First-principles data

Formula; Space group; Case; Functional; Remark; Result
the aqueous cleavage of the Hf-O bond of Hf(OH)3-OZr(OH)3 (a cluster model of doped or mixed HfO2) by H3PO4; -; 3 further explicit waters, etchant at 1 mol/L, a path on which the metal first binds the new group; ωB97M-V/SMD//B3LYP-D4; "this method missed its lab check; in ωB97M-V/SMD it lies below a neighboring minimum, so is no barrier from that side; includes the metal's uptake of water; the metal may hold too few waters; forms with a further bridge, which can be much lower, were left out"; "Gibbs energy of the fourth transition state relative to the separated reactants (2 H transfers, 25 °C) -100.8 kJ/mol; Gibbs energy of the fifth transition state relative to the separated reactants (Hf-O breaks, 25 °C) -86.9 kJ/mol"
SiFI₂⁺ formation from gaseous SiFI₃⁺ by neutral loss of I; -; -; ωB97M-V//ωB97X-D3(BJ); not checked against measurements; dissociation energy at 0 K 1.05 eV
second intermediate in the aqueous cleavage of the Si-O bond of SiF2-O in the ring SiF2O(SiH2O)4 (a cluster model of SiO2) by HF2⁻; -; "3 further explicit waters, etchant at 1 mol/L, associative path; at this point: adduct"; B3LYP-D4/C-PCM; -; Si-O distance (bond to the leaving group) 1.812 Å
a-InGaZnO (In:Ga:Zn = 1:1:4); -; "Ga atom (bonded to 4 O; 3.86 Å from the defect) at an O vacancy holding one H (charge -1; as H on metal; the missing O was bonded to 1 In and 3 Zn; nearest metals Zn at 1.6 Å, Zn at 1.8 Å, In at 2.0 Å, Zn at 2.1 Å and Zn at 3.5 Å)"; DFT-r2SCAN; "such values missed their lab check; a learned potential made the glass; it may ionize in a larger cell; metals trap two of the electrons, and in HSE06 such forms are almost never as stable as charge +1"; "quadrupole coupling C_Q of ⁷¹Ga -15.4 MHz; field-gradient asymmetry η 0.76"
amorphous In-Ga oxide (In:Ga = 2:1); -; "O atom (bonded to 4 In; to 3 In without the defect; 3.86 Å from the defect) at an O vacancy (charge 0; the missing O was bonded to 1 In and 2 Ga; nearest metals Ga at 2.0 Å, In at 2.1 Å, Ga at 2.3 Å, In at 2.4 Å and In at 3.2 Å)"; HSE06 on r2SCAN geometries; "such values missed their lab check; a learned potential made the glass; the sign means little, as η is near 1"; quadrupole coupling C_Q of ¹⁷O 1.65 MHz
alpha-quartz SiO2; P3221; interstitial Na, charge 0, spin 1/2, about C1 symmetry, nucleus: O with 2 Si at 1.60 to 1.61 Å, 3.73 Å from the atom with the most spin; DFT-HSE06; this charge is never the stable one; "principal ¹⁷O hyperfine value (smallest in size) -9.98 MHz; principal ¹⁷O hyperfine value (middle in size) -10.0 MHz; principal ¹⁷O hyperfine value (largest in size) -13.0 MHz; core-polarization part of the isotropic ¹⁷O hyperfine coupling 0.43 MHz"
a-InGaO (In:Ga = 3:1); -; "O atom (bonded to 1 In and 2 Ga; 2.77 Å from the defect) at interstitial H (charge -1; as a hydroxyl; nearest metals In at 2.6 Å, Ga at 2.8 Å, Ga at 2.8 Å, In at 2.9 Å and Ga at 3.0 Å)"; DFT-r2SCAN; "such values missed their lab check; a learned potential made the glass; it may ionize in a larger cell; metals trap two of the electrons, and in HSE06 such forms are almost never as stable as charge +1"; "quadrupole coupling C_Q of ¹⁷O 3.49 MHz; field-gradient asymmetry η 0.73"
amorphous HfO2 with 6.7 OH per nm²; -; "reaction Ru(tmm)(CO)3 → Ru(tmm)(CO)2* + CO (Ru(tmm)(CO)3 = tricarbonyl(trimethylenemethane)ruthenium) at a full inhibitor layer of acetylacetone (enol) (bound by Hacac + OH* → C5H7O2* + H2O; 3.3 per nm²), less one molecule per cell,, 1.19 nm² cell"; r2SCAN+rVV10; "not checked against measurements; from a constrained structure, not a true saddle; one patch of a glass that a learned potential made"; "transition-state energy (relative to the separated reactants) 1.73 eV; activation barrier (from the adsorbed state) 2.25 eV; shift of the transition-state energy by the inhibitor (inhibited less uninhibited surface, each at its best site) 1.02 eV"